First-principles data

At the RPBE-D3//r2SCAN+rVV10 level, ZrCl4 adsorbate on Ge(111) with a complete Ge–Cl termination layer (non-dissociative adsorption, θ = 0.80 nm⁻²) (remark: not checked against measurements) shows an energy of adsorption, negative when adsorption is favorable of -0.31 eV. At the ωB97X-D3(BJ) level, gaseous Ge(hmds)2⁺ (doublet, cation of: bis(bis(trimethylsilyl)amido)germanium) shows a central atom–ligand distance d(Ge–N) of 1.775 angstrom and a ∠N–Ge–N of 124 deg. At the RPBE//rev-vdW-DF2 level, Al(CH3)3(ads) on (Al,Rh)-terminated RhAl(110) (Rh precoverage = 15.8 atoms/nm²) (A = 1.01 nm²) (remark: the same calculation in rev-vdW-DF2 missed its lab check on clean surfaces; a bond is so stretched that an adsorbate may be little more than its pieces; an adsorbed state may be short-lived; it may split as it lands) shows an Ead (negative = bound) of -1.24 eV and a change in adsorption energy relative to the clean surface (positive = weaker binding) of -0.82 eV. At the PBEsol on r2SCAN geometries level, an added Sn atom in a-Ti35Al15N50 (relaxed from the largest voids, site-averaged) (remark: the same calculation in r2SCAN missed its lab check; a learned potential made the glass; other atoms move most in some hops; single hops understate the barrier to diffusion) shows a minimum single-hop barrier of 1.90 eV and an E_sol at the TS of the minimum-barrier hop (vs. bulk Sn) of 3.40 eV.